Computed values

RuCuAl [F-43m], Rh substituting for Ru, 1 in 8 / AM05 (remark: doubtful) / net spin moment of the cell: 0.140 μB / largest spin moment on one atom: 0.017 μB
Ti2InGa [P4/mmm] / DFT-HSE06 (remark: doubtful: it includes the strain energy of another functional's geometry) / formation energy: -0.38 eV per atom
Cd5ZnS6 [#6], neutral Cd interstitial, supercell of 24 atoms / DFT-HSE06 / computed widest gap near the Fermi level: 0.931 eV / computed gap between filled and empty levels: 0.495 eV
PbSnSe2 [#12] / DFT-r2SCAN / computed band gap: 0.00 eV